DFT results

Within DFT (PBE), Cu6 Ga1 Sn1 in Pmm2, orthorhombic ((001)-plane biaxial strain: -1.6%) (remark: doubtful: the k-mesh, or the interpolation on it, may be too coarse) is found to have a density of states within about 0.2 eV of the Fermi energy of 0.273 states/eV per atom. Hf1 Mo1 S4 in P-6m2, hexagonal was studied in DFT-LDA (remark: doubtful), where its density of states within about 0.2 eV of the Fermi energy equals 0.143 states/eV per atom. C1 N3 Ta2 W2 in P3m1, trigonal was studied in SCAN, where its density of states within about 0.2 eV of the Fermi energy equals 0.237 states/eV per atom. C1 P1 Ti1 W1 in P-6m2, hexagonal (uniaxial strain ε = -0.5% along [0001]) was studied in DFT (PBE), where its density of states within about 0.2 eV of the Fermi energy equals 0.417 states/eV per atom, its strain energy equals 0.283 meV atom⁻¹ and its σ_uniaxial (tensile > 0) equals -1.269 GPa. Li2 Y1 in Fd-3m, cubic was studied in r2SCAN meta-GGA, where its density of states within about 0.2 eV of the Fermi energy equals 0.847 states/eV per atom. Within rev-vdW-DF2, Mo3 N4 Zr1 in P-3m1, trigonal (6 GPa) is found to have a density of states within about 0.2 eV of the Fermi energy of 0.383 states/eV per atom. Hf1 Mo3 N4 in P-3m1, trigonal ((0001)-plane biaxial strain: -1.5%) was studied in DFT (PBE), where its density of states within about 0.2 eV of the Fermi energy equals 0.364 states/eV per atom, its strain energy equals 9.351 meV atom⁻¹ and its average in-plane normal stress (+ tensile, − compressive) equals -9.556 GPa. Within SCAN, MgSiP2 in R-3m is found to have a density of states within about 0.2 eV of the Fermi energy of 0.309 states/eV per atom and a mean Fermi velocity ⟨vF⟩ of 5.873 10⁵ m/s. CrTaS4 in P-6m2 (at 0.5 GPa) was studied in DFT-LDA, where its density of states within about 0.2 eV of the Fermi energy equals 0.431 states/eV per atom. Zr2NbN3 in Immm was studied in LAK, where its density of states within about 0.2 eV of the Fermi energy equals 0.344 states/eV per atom. Within DFT (PBEsol), Ni2 Pd1 Pt1 Si4 in Pm, monoclinic ((001)-plane biaxial strain: -1.6%) is found to have a density of states within about 0.2 eV of the Fermi energy of 0.273 states/eV per atom, a strain energy of 6.499 meV atom⁻¹ and an average in-plane normal stress (+ tensile, − compressive) of -4.902 GPa. Al2 Ni1 in C2/m, monoclinic ((001)-plane biaxial strain: -1.5%) was studied in DFT (PBEsol), where its density of states within about 0.2 eV of the Fermi energy equals 0.332 states/eV per atom, its strain energy equals 4.476 meV atom⁻¹ and its average in-plane normal stress (+ tensile, − compressive) equals -3.630 GPa. Hf2 N5 Ru3 in I4/mmm, tetragonal was studied in DFT (PBE), where its density of states within about 0.2 eV of the Fermi energy equals 0.518 states/eV per atom, its spin polarization ratio near the Fermi energy equals -38.78 % and its max. atomic spin moment ms equals 0.492 μ_B. Ag1 Ge1 Pd2 in Fm-3m, cubic (same cell size and shape as LiPd2Ge) was studied in DFT (PBE), where its density of states within about 0.2 eV of the Fermi energy equals 0.380 states/eV per atom and its mean Fermi velocity ⟨vF⟩ equals 8.742 10⁵ m/s. Within PW91, ordered Hf0.8Zr0.2N in R-3m, rhombohedral (15 GPa) is found to have a density of states within about 0.2 eV of the Fermi energy of 0.311 states/eV per atom. Bi1 Sb1 Se3 in Immm, orthorhombic was studied in DFT (PBE), where its density of states within about 0.2 eV of the Fermi energy equals 0.580 states/eV per atom. A 2D sheet of Hf3 S6 Se2 Ta1 was studied in SCAN, where its density of states within about 0.2 eV of the Fermi energy equals 0.279 states/eV per atom. A 2D sheet of zinc thioaluminate was studied in PBE+D3(BJ), where its density of states within about 0.2 eV of the Fermi energy equals 0.175 states/eV per atom. Within DFT-LDA, C11b tungsten disilicide ((001)-plane biaxial strain: -0.5%) is found to have a density of states within about 0.2 eV of the Fermi energy of 0.089 states/eV per atom. Ag2 Pb1 in Fm-3m, cubic was studied in PW91, where its density of states within about 0.2 eV of the Fermi energy equals 0.407 states/eV per atom and its mean Fermi velocity ⟨vF⟩ equals 10.09 10⁵ m/s. Within DFT (PBE), MAX-phase niobium gallium carbide is found to have a density of states within about 0.2 eV of the Fermi energy of 0.436 states/eV per atom. Within RPBE, Pt1 Ru3 in Imm2, orthorhombic ((001)-plane biaxial strain: +1.5%) is found to have a density of states within about 0.2 eV of the Fermi energy of 1.163 states/eV per atom and a mean Fermi velocity ⟨vF⟩ of 3.713 10⁵ m/s. Mo1 N2 Zr1 in P-6m2, hexagonal ((0001)-plane biaxial strain: +1.5%) was studied in DFT (PBEsol), where its density of states within about 0.2 eV of the Fermi energy equals 0.266 states/eV per atom, its mean Fermi velocity ⟨vF⟩ equals 2.316 10⁵ m/s, its strain energy equals 8.391 meV atom⁻¹ and its average in-plane normal stress (+ tensile, − compressive) equals 8.548 GPa. Within DFT (PBEsol), Au2 C2 Mg1 in P-3m1, trigonal is found to have a density of states within about 0.2 eV of the Fermi energy of 0.529 states/eV per atom. Nb1 O4 Ti1 in Cmmm, orthorhombic was studied in LAK, where its density of states within about 0.2 eV of the Fermi energy equals 0.568 states/eV per atom. PbPt3S4 in Pmmm was studied in DFT (PBE), where its density of states within about 0.2 eV of the Fermi energy equals 0.402 states/eV per atom. Within WC, IrCo2NiAl4 in Pmm2 is found to have a density of states within about 0.2 eV of the Fermi energy of 0.499 states/eV per atom, a spin polarization ratio near the Fermi energy of 10.36 % and a max. atomic spin moment ms of 0.423 μ_B. N1 Nb1 Ta1 in P3m1, trigonal was studied in RPBE, where its density of states within about 0.2 eV of the Fermi energy equals 0.377 states/eV per atom and its mean Fermi velocity ⟨vF⟩ equals 6.429 10⁵ m/s. Within WC, B2 FeCo is found to have a density of states within about 0.2 eV of the Fermi energy of 0.802 states/eV per atom, a mean Fermi velocity ⟨vF⟩ of 3.335 10⁵ m/s, a spin polarization ratio near the Fermi energy of -63.51 % and a max. atomic spin moment ms of 2.784 μ_B. As measured, it has an ordered moment of 3 μB (B2, for Fe, ordered alloy, approximate value, polarised neutron diffraction). Within DFT (PBE), Sc3PbC in Pm-3m (-1.5% biaxial strain in the (001) plane) is found to have a density of states within about 0.2 eV of the Fermi energy of 0.512 states/eV per atom, a strain energy of 6.561 meV atom⁻¹ and an average in-plane normal stress (+ tensile, − compressive) of -3.778 GPa. Within LDA+SOC, B2 Ga1 N2 Sb1 in Cm, monoclinic (8 GPa) is found to have a density of states within about 0.2 eV of the Fermi energy of 0.263 states/eV per atom. manganese distannide in I4/mcm, tetragonal ((100)-plane biaxial strain: -2.25%, cell clamped out of plane) was studied in WC, where its density of states within about 0.2 eV of the Fermi energy equals 0.527 states/eV per atom, its spin polarization ratio near the Fermi energy equals -33.50 % and its max. atomic spin moment ms equals 2.170 μ_B. In experiments on unstrained MnSn2 (tetragonal, I4/mcm), the ordered moment is 2.3 μB (for Mn, neutron diffraction).